First-principles data

At the r²SCAN+rVV10 level, a rutile cell of 8 TiO₂ formula units in which 1 Be and 2 Sb occupy Ti sites (most favorable arrangement found, P1 symmetry, no external stress) (remark: not checked against measurements; the rutile cell is partly reconstructed) shows a largest displacement of O from its ideal site of 0.27 Å.